Calculated properties

Cd2HgZnTe4 in P3m1, arsenic replacing tellurium (As_{Te}) (next to 3 Hg and 1 Zn), substitution level 1/16 by GGA-PBEsol => energy of substitution 0.9 eV
Ga2AlNAs2 in Imm2, bismuth replacing arsenic (Bi_{As}) (next to 4 Ga), substitution level 1/10 by PET-OMAD-S (machine-learned potential) => energy of substitution 1.6 eV